{"compound": "hafnium tungsten titanium carbide Hf2WTi2C5", "space_group": "No. 160", "system": "+1.5% uniaxial strain along [1-100]", "method": "MACE-MPA-0 (machine-learned potential)", "E_strained − E_unstrained [meV atom⁻¹]": 3.224, "uniaxial stress (tension positive) [GPa]": 6.136}
{"compound": "Li-Pt compound LiPt7", "space_group": "No. 225", "system": "-0.8% uniaxial strain along [110]", "method": "GFN1-xTB (tight binding)", "E_strained − E_unstrained [meV atom⁻¹]": 0.344, "uniaxial stress (tension positive) [GPa]": -1.025}
{"compound": "CuAl2-type Zr2Ni", "system": "-3% uniaxial strain along [100]", "method": "PET-MAD-S 1.6 (machine-learned potential)", "E_strained − E_unstrained [meV atom⁻¹]": 2.010, "uniaxial stress (tension positive) [GPa]": -1.425}
{"compound": "SnGeSc2Sb2S8", "space_group": "C222", "system": "+3% biaxial strain in the (001) plane", "method": "PET-OMat-S (machine-learned potential)", "E_strained − E_unstrained [meV atom⁻¹]": 10.92, "avg. in-plane stress (+ = tension) [GPa]": 2.425}